DFT results

Calculations on the (211) surface of cubic La₃InC (space group Pm3̄m) with DFT (PBE) yield an E_surf of 0.9 J m-2.

With DFT (PBE), we obtain for the (331) surface of MgCu2-type BaPt₂ an E_surf of 0.9 J m-2.

Calculations on the (201) surface of Ag3Sb (space group Pmmn) with DFT (r2SCAN) yield an E_surf of 0.6 J m-2.

Calculations on the (110) surface of tetragonal aluminium tantalate (AlTaO₄) (space group I4₁md) with DFT (r2SCAN) yield an E_surf of 1.3 J m-2.

Calculations on the (001) surface of tetragonal BaIr₂Ga₂ (space group I4/mmm) (another termination) with DFT (r2SCAN) yield an E_surf of 1.0 J m-2.

With r²SCAN+rVV10, we obtain for the (11-1) surface of BaCuN (space group C2/c) an E_surf of 1.0 J m-2.

With r²SCAN+rVV10, we obtain for the (101) surface of tetragonal PdCuH (space group P4/mmm) (another termination) an E_surf of 1.4 J m-2.

With r²SCAN+rVV10, we obtain for the (001) surface of monoclinic Cs₂CuHS₂ (space group P2₁/m) an E_surf of 0.1 J m-2.